Simulation summary

formula; case; method; remark; lowest removal energy found among the sites, with any ligands supplied by the surface [eV]
initially bare a-HfO2 with 5.0 HCl adsorbed per nm²; removal of one surface atom as HfCl4(g), simulation cell with a 1.20 nm² cross-section parallel to the surface; rev-vdW-DF2//r2SCAN+rVV10; "not checked against measurements; a rebuilt layer, which a real surface needn't reach; an upper bound; one patch of a glass that a learned potential made"; 4.11
originally adsorbate-free bixbyite Y2O3(111) following oxygen-to-chlorine exchange (4.6 O removed per nm², 2 Cl added per O removed); removal of one surface atom as YCl3(g), simulation cell with a 1.94 nm² cross-section parallel to the surface; rev-vdW-DF2//r2SCAN+rVV10; "not checked against measurements; a rebuilt layer, which a real surface needn't reach; an upper bound"; 3.99
TiN(111), with a full layer of O in the places of the next N, after adsorbing 6.5 Cl per nm²; removal of one surface atom as TiCl3(g), simulation cell with a 0.93 nm² cross-section parallel to the surface; r2SCAN+rVV10; "not checked against measurements; a rebuilt layer, which a real surface needn't reach; an upper bound"; 2.59
initially bare Al(110), after adsorbing 6.7 I per nm²; removal of one surface atom as AlI(g), 0.90 nm² cell; RPBE//r2SCAN+rVV10; "not checked against measurements; an upper bound"; 1.21